Simulation summary

Calculations on an Al5NbRu6(001) slab in Immm (12.7 Å film) with PBEsol yield an electronic DOS in a window of about ±0.2 eV centered on the Fermi energy of 0.803 states/eV per atom.

Calculations on the point defect N(O) (site 3 of 3) in KLaO6Ti2 in P4/mmm (16.7% N) with SCAN (remark: doubtful: the cell isn't fully relaxed) yield a net spin magnetisation per cell of 1 μ_B and a highest spin magnetic moment among all atomic sites of 0.629 μ_B.

Calculations on the point defect O(F) in FPrS in P4/nmm (25% O) with PBEsol yield a length of lattice vector a of 3.866 angstrom, a unit-cell edge length c of 6.778 angstrom, a mean distance between the dopant and its 8 nearest neighbours of 2.550 angstrom and a per-atom volume change ΔV/V0 of -2.483 %.

Calculations on an AlSc4Zn3(11-20) slab in R-3m (7.0 Å film) with PET-OMAD-S (machine-learned potential) yield a γ_surf of 1.35 J/m2.

With LDA, we obtain for the (010) surface of Tl2PdHgCl6 in C2/m (10.2 Å film) a computed bandgap of 1.41 eV.

Calculations on the point defect S(As) in Al2AsInP2 in P6_3mc (1 in 8) with LDA (remark: doubtful: it includes the strain energy of another functional's geometry) yield a substitutional energy of -0.52 eV.

With HISS, we obtain for PtSe8Sn2Ti in P1 an electronic DOS in a window of about ±0.4 eV centered on the Fermi energy of 0.132 states/eV per atom.

With MACE-MPA-0 (machine-learned potential), we obtain for an AgAs3Ge2(010) slab in Cc (18.3 Å film) a γ_surf of 0.41 J/m2.